Simulation summary

D022 Pd3Nb / PET-OMAD-S (machine-learned potential) / single-crystal elastic constant C44 114.7 GPa / isotropic Poisson ratio (VRH) 0.315 / polycrystalline P-wave velocity 5.343 km s⁻¹ / polycrystalline transverse sound velocity 2.778 km s⁻¹ / Debye characteristic temperature from elastic data 375.6 K
Mg2BaP2 [#164] / DFT-PBEsol (remark: without LO-TO splitting) / highest optical phonon frequency at Γ 302 cm-1